[r²SCAN] BaGa2H2 [P-3m1, No. 164], cell and coordinates from the r²SCAN meta-GGA (remark: its Fermi surface is small, so slight doping could change this greatly): mean Fermi velocity vF = 5.25 ×10⁵ m/s
[HISS] defect complex V_O + 2 F near the heterointerface of an amorphous Al2O3 film on amorphous InGaZnO4, d_int = 2.4 Å (in a-InGaZnO4, from interface #1) (remark: one site in one model; not checked against measurements): total energy gain from adding 2 free F atoms, charge state 0 throughout = 10.48 eV, Eb relative to 2 free F atoms (positive if bound), EF at the CBM of a-InGaZnO4 = 10.48 eV
[GGA-PBEsol] wurtzite AlN with 16.7% B on the cation sublattice, (0001) epitaxial film, +2% biaxial strain, alloy modeled by one Al40B8N48 SQS, polarization reversal of 48 formula units along the lowest path found without constraints (remark: not checked against measurements): ferroelectric switching energy barrier = 72.8 meV per formula unit
[GGA-PBEsol] (Sc, Mo) co-doped rutile TiO2 with 2 Sc and 1 Mo on Ti sites in 8 formula units, single-domain Imm2 phase, lowest-energy configuration sampled, clamped at its stress-free lattice, 0 K, parent rutile axes ordered a ≤ b (remark: the same calculation in r2SCAN+rVV10 missed its lab check; the cell is polar, so this may be a frozen ferroelectric's response; undoped rutile TiO2 comes out much too soft): lowest eigenvalue of ε(0) = 22.9, middle eigenvalue of ε_static = 56.1, max. principal static k-value = 102
[ωB97M-V//r²SCAN+rVV10] SiH2 adsorbed on α-cristobalite SiO2(101) with 4.9 single silanols per nm², coverage 0.61 per nm², reacted: SiOH3 (with OH from the surface, on Si) (remark: the same calculation in r2SCAN+rVV10 missed its lab check; other products may be lower): adsorption energy of the reacted state relative to the gas-phase molecule (negative if exothermic) = -2.25 eV
[PBEsol + transition-state theory with r²SCAN vibrations] Si vacancy on Rh-terminated Pnma Rh2Si(100), unreconstructed surface, lowest-energy termination (remark: the same calculation in r2SCAN missed its lab check on pure metals' adatoms): log₁₀(D⊥ / cm² s⁻¹) of the defect at 300 °C, perpendicular to [010] = -20.8, log₁₀ δD (surface mass transport, cm³/s, 100 °C, across [010], stoichiometric) = -51.1, log₁₀ δD (surface mass transport, cm³/s, 300 °C, across [010], stoichiometric) = -36.2, log₁₀ δD (surface mass transport, cm³/s, 400 °C, across [010], stoichiometric) = -32.1
[GGA-PBEsol] O at the Σ17 (530)[001] symmetric tilt grain boundary in bcc Mo, 1.15 solute atoms per nm² (remark: the same calculation in r2SCAN missed its lab check): segregation energy at the most stable site, relative to the most stable site in bulk Mo (negative = bound) = -2.23 eV
[RPBE//rev-vdW-DF2] dissociation of adsorbed CH3C(CH)CH3 into adsorbed CH3C(C)CH3 and H on Ru(10-15): activation barrier relative to the adsorbed reactant = 0.32 eV
[DFT-LDA] an SnS-type monolayer of SnS, at +4% biaxial strain, relaxed from a polar start (remark: not checked against measurements): 2D stress in the armchair direction (tensile positive) = 1.58 N/m, 2D stress in the zigzag direction (tensile positive) = 2.31 N/m
[r²SCAN] amorphous In-Ga oxide (In:Ga = 1:1), O atom (bonded to 2 In and 1 Ga; 3.05 Å from the defect) at interstitial H (charge +1; as a hydroxyl; nearest metals Ga at 2.4 Å, Ga at 2.5 Å, In at 2.5 Å, In at 2.6 Å and Ga at 3.1 Å) (remark: such values missed their lab check; a learned potential made the glass): ¹⁷O QCC (C_Q) = 5.73 MHz, quadrupolar asymmetry = 0.64
[optB88-vdW//rev-vdW-DF2] dissociation of adsorbed SiI2CH3 into SiICH3* and I* on Si-terminated NbSi2(10-12) (remark: the same calculation in rev-vdW-DF2 missed its lab check): activation barrier relative to the adsorbed reactant = 0.12 eV
[r²SCAN-D4//ωB97X-D3(BJ)] dissociation of gaseous CoBr into Co and Br atoms (remark: not checked against measurements; the double hybrid and the other functionals disagree): BDE at 0 K = 3.46 eV